Calculated properties

clean Ru(0001) surface, surface Ru atom (bonded to 9 Ru, and to N of the adsorbate; 0.1 Å above the adsorbate-free surface's top heavy atom; one of 2 alike) beside the adsorbed product of the step SiMe3(NMe2) → SiMe3* + NMe2*, surface coverage 0.99 nm⁻² | RPBE ΔSCF on r2SCAN+rVV10 geometries (remark: its lab check passed, but had no case like this; the product may have lower forms) | binding energy E_b of the ruthenium 3d5/2 level with respect to the Fermi energy after calibration to one experimental line: 279.81 eV | Ru 3d5/2 chemical shift referenced to the substrate's own Ru 3d5/2 line: -0.19 eV